| formula | symmetry | system | theory | result |
|---|---|---|---|---|
| Pb5Ge6C | P3m1, trigonal | on the lattice of Sn5Ge6C | DFT-r2SCAN | DOS within ~0.4 eV of EF 0.246 states/eV per atom |
| hcp Sc | P6_3/mmc, hexagonal | - | DFT-PBEsol | DOS within ~0.4 eV of EF 1.702 states/eV per atom |
| GaB5N3As3 | Cm, monoclinic | - | GFN1-xTB (tight binding) | DOS within ~0.4 eV of EF 0.079 states/eV per atom |
| Co2Ge (cobalt germanide) | Pnma, orthorhombic | spins ferromagnetic | HSE12s | DOS within ~0.4 eV of EF 0.240 states/eV per atom; spin polarisation of the electronic states near the Fermi level -3.60 %; largest local magnetic moment (spin contribution) 1.960 μ_B |